Computed values

a Si•(Si₂Ge) dangling bond near the SiO$_{2}$/Si$_{0.75}$Ge$_{0.25}$(110) interface with the Si$_{0.75}$Ge$_{0.25}$ held to the Si in-plane lattice (0.8 Å into the Si0.75Ge0.25 from interface 2, total charge 0, reaction: Si• + H2 → Si-H + H) was studied in r2SCAN+rVV10 (remark: one path at one site in one model; the same calculation in HSE06 missed its lab check), where its reaction energy for infinitely separated reactants and products equals 1.30 eV.
Within HISS, a gallium dangling bond back-bonded to three nitrogen atoms near the interface of Si$_{3}$N$_{4}$ on polar GaN faces (0.6 Å into the GaN from interface 1, the Ga face, (0001), of GaN against Si3N4, total charge 0, reaction: Ga• + H2 → Ga-H + H) (remark: one path at one site in one model; not checked against measurements) is found to have a reaction energy for infinitely separated reactants and products of 1.06 eV.
Within r2SCAN, a Si DB (back bonds: 2 Ge, 1 O) near the HfO$_{2}$/SiO$_{2}$/Si$_{0.75}$Ge$_{0.25}$(001) interface (Si$_{0.75}$Ge$_{0.25}$ pseudomorphic to Si) (0.4 Å into the Si0.75Ge0.25 from interface 4, the lower (001) face of Si0.75Ge0.25 against SiO2, total charge 0, reaction: Si• + H2 → Si-H + H) (remark: one path at one site in one model; the same calculation in HSE06 missed its lab check) is found to have a reaction energy for infinitely separated reactants and products of 1.01 eV.
a Si dangling bond (backed by three N) near the interface of Si3N4 on the polar faces of Al0.25Ga0.75N (1.0 Å into the amorphous Si3N4 from interface 2, the N face, (000-1), of Al0.25Ga0.75N against Si3N4, total charge 0, reaction: Si• + HCl → Si-Cl + H) was studied in RPBE (remark: one path at one site in one model; not checked against measurements), where its reaction energy for infinitely separated reactants and products equals 1.61 eV.
Within r2SCAN, a Si dangling bond (backed by two Si and one O) near the interface of HfO2/nitrided SiO2 on Si(001) (0.4 Å into the Si from interface 1, the upper (001) face of Si against SiO2, total charge 0, reaction: Si• + H2 → Si-H + H) (remark: one path at one site in one model; the same calculation in HSE06 missed its lab check) is found to have a reaction energy for infinitely separated reactants and products of 1.02 eV.
Within HSE06, a gallium dangling bond back-bonded to three nitrogen atoms near the interface of SiO$_{2}$ on polar Al$_{0.25}$Ga$_{0.75}$N faces (0.6 Å into the Al0.25Ga0.75N from interface 1, the metal face, (0001), of Al0.25Ga0.75N against SiO2, total charge 0, reaction: Ga• + H2 → Ga-H + H) (remark: one path at one site in one model; not checked against measurements) is found to have a reaction energy for infinitely separated reactants and products of 1.20 eV.
a Si dangling bond back-bonded to three Si atoms near the SiO$_{2}$/Si(001) interface (model 3) (0.8 Å into the Si from interface 2, total charge 0, reaction: Si• + HF → Si-F + H) was studied in HISS (remark: one path at one site in one model; not checked against measurements), where its reaction energy for infinitely separated reactants and products equals 0.34 eV.
a Ga dangling bond back-bonded to three As atoms near the Al$_{2}$O$_{3}$/In$_{0.5}$Ga$_{0.5}$As(110) interface (0.8 Å into the In0.5Ga0.5As from interface 2, the lower (110) face of In0.5Ga0.5As against Al2O3, total charge 0, reaction: Ga• + H2 → Ga-H + H) was studied in r2SCAN+rVV10 (remark: one path at one site in one model; may include a change elsewhere in the stack; not checked against measurements), where its reaction energy for infinitely separated reactants and products equals 1.55 eV.
an In dangling bond (backed by two P and one O) near the interface of Al2O3 on In-terminated InP(001) (0.5 Å into the InP from interface 1, the upper cation-terminated (001) face of InP against Al2O3, total charge 0, reaction: In• + H2 → In-H + H) was studied in HSE06 (remark: one path at one site in one model; not checked against measurements), where its reaction energy for infinitely separated reactants and products equals 1.77 eV.
Within LC-ωPBE, Si dangling bond back-bonded to one Ge, one O and one Si near the interface of HfO$_{2}$/SiO$_{2}$ on Si$_{0.5}$Ge$_{0.5}$(001) pseudomorphically strained to Si (0.4 Å into the Si0.5Ge0.5 from interface 4, the lower (001) face of Si0.5Ge0.5 against SiO2, total charge 0, reaction: Si• + H2 → Si-H + H) (remark: one path at one site in one model; the same calculation in HSE06 missed its lab check) is found to have a reaction energy for infinitely separated reactants and products of 0.77 eV.
Within r2SCAN+rVV10, a Ge dangling bond backed by two Si and one Ge near the interface of SiO$_{2}$ on relaxed Si$_{0.25}$Ge$_{0.75}$(001) (0.9 Å into the Si0.25Ge0.75 from interface 1, total charge 0, reaction: Ge• + HCl → Ge-Cl + H) (remark: one path at one site in one model; not checked against measurements) is found to have a reaction energy for infinitely separated reactants and products of 0.80 eV.
a Ge dangling bond (backed by three Ge) near the interface of GeO2 on Ge(111) (0.9 Å into the Ge from interface 2, total charge 0, reaction: Ge• + H2 → Ge-H + H) was studied in r2SCAN+rVV10 (remark: one path at one site in one model; not checked against measurements), where its reaction energy for infinitely separated reactants and products equals 1.51 eV.